Simulation summary

1. low-density non-crystalline InGaZnO4 (mass density 5.53 g/cm³), In atom (neighbours O at 2.13, 2.17, 2.17, 2.21 and 2.35 Å; nearest metal Zn at 3.06 Å; 2.86 Å from the defect) at interstitial H (charge +1; as a hydroxyl; nearest metals In at 2.6 Å, In at 2.6 Å, In at 2.7 Å, Ga at 2.8 Å and Ga at 2.8 Å): HSE06 on r2SCAN geometries (remark: such values missed their lab check, which had only other elements; a learned potential made the glass; includes a lasting rearrangement of the glass) quadrupole coupling C_Q of ¹¹⁵In 288 MHz, field-gradient asymmetry η 0.50
2. low quartz (silica), C replacing Si complexed with F replacing O, defect charge +1, C1 point symmetry: RPBE at r2SCAN's lattice mean distance from C to 3 O neighbours (for the defect's C) 1.293 Å, bond length F-Si (at the defect) 1.605 Å